First-principles data

With r2SCAN, we obtain for W₉C₄ [R32, rhombohedral] an E_f of 0.0 eV per atom. Calculations on BaZn₃P₃ [Pm3̄n, cubic] with r2SCAN yield a plasma frequency ωp of 3.63 eV, a r.m.s. Fermi speed of 8.49 ×10⁵ m/s and a ρ0λ product of 31.9 ×10⁻¹⁶ Ω m². With r2SCAN, we obtain for EuMnH₅ [Pnma, orthorhombic] a partial DOS of Eu 5d states at EF per eV and Eu atom of 0.074, a partial DOS of Eu 4f states at EF per eV and Eu atom of 0.44, a partial DOS of Mn 3d states at EF per eV and Mn atom of 0.41 and a partial DOS of H 1s states at EF per eV and H atom of 0.008. With r2SCAN, we obtain for Y6GaSn2 [P-62m] a magnetization of 0.23 T and a spin polarization of the density of states at the Fermi level of 90 %.